Sr3Au2 (R-3); r2SCAN+rVV10; bulk modulus 32 GPa